Computed values

With PET-OMat-S (machine-learned potential), we obtain for a Hg-on-Ga substitution (HgGa) in orthorhombic Ga2AlAs3 in Imm2, No. 44 (1 in 10) a substitution energy E_sub of 1.33 eV. With revPBE, we obtain for a Cd-on-Au substitution (CdAu) in maldonite (Au2Bi) (25% Cd) a DOS near E_F (about ±0.4 eV) of 0.346 states/eV per atom. Calculations on an epsilon-Ti2N(001) slab (6.0 Å film) with DFT-PBEsol yield an average nearest-neighbor distance of 1.966 Å, a film thickness t from the outermost nuclear positions of 4.466 Å and a minimum atomic pair distance r_min of 1.882 Å. With DFT-PBEsol, we obtain for VPd3Ni2Si2Ge in Pm an average volume per atom of 13.3 Å^3/atom. Calculations on a rhombohedral GeTe(11-20) slab (10.4 Å film) with MACE-MPA-0 (machine-learned potential) yield a surface energy of 0.31 J/m2. With DFT-PBE, we obtain for trigonal SrCdAlSi2 in P3m1, No. 156 an E_f of -0.13 eV per atom. With DFT-PBEsol, we obtain for tetragonal ordered GeZr0.5Ti0.5O3 in I4mm, No. 107 a mass per unit volume of 4.797 g/cm^3, an average nearest-neighbor distance of 1.944 Å, a cell parameter a of 5.383 Å, a unit-cell edge length c of 9.090 Å and an average distance from Ge to its 8 nearest neighbors of 2.541 Å. With DFT-PBEsol, we obtain for a C-on-N substitution (CN) (site 2 of 2) in β-Si3N4 in P63/m, No. 176 (6.25% C) a cell parameter a of 7.642 Å, a unit-cell edge length c of 2.929 Å, a mean dopant–neighbour distance over the 3 closest atoms of 1.803 Å and a change in cell volume per atom of 1.309 %.